Computed values

PBE+D4 predicts that the γ-P3N5(100) surface (5.2 Å thick film) has a conduction band minimum below the vacuum level of 5.31 eV.